DFT results

Sr12PbBi5PtSc5O36 (P1), (010) surface by DFT-r2SCAN (remark: may be polar) -> surface energy γ 1.18 J/m²
LiCa3SbO6 (21-31) surface (R-3c) by DFT-r2SCAN (remark: perhaps lowered by a distortion) -> surface energy γ 1.32 J/m²
SnTe3 (31-1) surface (P21) by DFT-r2SCAN (remark: perhaps lowered by a distortion) -> surface energy γ 0.18 J/m²
Li2AgAsS4 (100) surface (I-4) by r2SCAN+rVV10 -> surface energy γ 0.53 J/m²
Y2Ni4Ga3 (101) surface (Cmce), nonmagnetic calculation by DFT-r2SCAN -> surface energy γ 1.38 J/m²
B2AsP (101) surface (I-42d) by r2SCAN+rVV10 (remark: may be polar) -> surface energy γ 2.21 J/m²
Na4AgAsSe (100) surface (Imma) by DFT-r2SCAN -> surface energy γ 0.39 J/m²
Ca3MgTe4 (01-18) surface (R-3m) by r2SCAN+rVV10 -> surface energy γ 0.43 J/m²
Sc4SeS5 (001) surface (C2/m) by DFT-r2SCAN -> surface energy γ 0.51 J/m²
AlIr2O6 (100) surface (P21/c) by DFT-r2SCAN -> surface energy γ 1.82 J/m²
Cu2ZrO4 (I41/a), (112) surface by r2SCAN+U (remark: may be polar) -> surface energy γ 1.63 J/m²
ZrInAl2 (P4/mmm), (212) surface by DFT-r2SCAN -> surface energy γ 1.03 J/m²